## MoTc$_2$B(1 1 2) slab (space group Cmcm, #63)
DFT-r2SCAN results
workfunction: 4.86 eV

## m-Co$_4$Al$_{13}$(3 1 0) slab (space group C2/m, #12), nonmagnetic calculation
DFT-r2SCAN results
surface energy σ: 1.48 J/m^2